{"compound": "reaction Ru(Me-amd)2(CO)2* + H* → Ru(Me-amd)(CO)2* + HMe-amd* on Ru(0001) precovered with 5.0 H per nm²", "system": "1.59 nm² cell, HMe-amd: N,N'-dimethylacetamidine, Me-amd: N,N'-dimethylacetamidinate", "method": "optB88-vdW//rev-vdW-DF2", "remark": "the same calculation in rev-vdW-DF2 missed its lab check on clean surfaces' barriers; the barrier may be far too high, as the path may not begin at the reactant's lowest pose; the saddle has no imaginary mode on a rigid slab; the search may have missed a lower arrangement of the layer; the barrier may be too low, as DFT didn't follow the whole path; DFT didn't follow the whole path", "activation energy Ea (reference: reactants adsorbed separately) [eV]": 1.61}
{"compound": "the reaction Ir(C2H4)2(acac)* + H* → Ir(C2H4)2* + Hacac* on Ir(100)", "system": "Hacac: acetylacetone (enol), acac: acetylacetonate", "method": "RPBE//rev-vdW-DF2", "remark": "the saddle is only one stage's, and another may be higher; DFT didn't follow the whole path; an earlier saddle may be higher", "activation energy Ea (reference: reactants adsorbed separately) [eV]": 0.93}